[DFT-HSE06] interstitial H near the interface of monoclinic HfO2(001) on amorphous SiO2, 0.9 Å into the amorphous SiO2 from interface 1, bonded to 1 O at charge +1, bonded to 1 Si at charge -1 (remark: one site in one model; this method missed its lab check): transition level above valence band of monoclinic HfO2 (+1/-1) = 4.34 eV, transition level below conduction band of monoclinic HfO2 (+1/-1) = 1.34 eV, transition level above valence band of amorphous SiO2 (+1/-1) = 4.88 eV, transition level below conduction band of amorphous SiO2 (+1/-1) = 2.59 eV